| crystal | symmetry | system | functional | calculated band gap [eV] |
|---|---|---|---|---|
| CuO | P42/mmc | +4.5% biaxial strain in the (100) plane, other dimensions held | PBEsol+DMFT | 2.52 |
| monoclinic Sn2Ge3S2Te3 | Cm | ε_[100] = +0.5%, uniaxial | DFT-HSE06 | 0.75 |
| orthorhombic GaAlBSb3 | C2221 | - | DD-RSH-CAM | 0.97 |
| orthorhombic Tl2SCl6 | Immm | - | DFT (LDA) | 1.98 |
| cubic Ta2WTi | Fm-3m | - | DFT (LDA) | 0.00 |
| Y2ScCu3O6 | C2/m | - | DD-r2SCANH | 4.33 |
| CaIn2SnO6 | R3 | - | HISS | 4.31 |
| orthorhombic TiMoCu2 | Imm2 | - | PBEsol+DMFT | 0.00 |